At the MACE-MPA-0 (machine-learned potential) level, HfSnTiN₃ [P3m1] shows an enthalpy of formation of -1.02 eV/atom.
At the SevenNet-l3i5 (machine-learned potential) level, CaCu5 [P6/mmm] shows an enthalpy of formation of -0.12 eV/atom.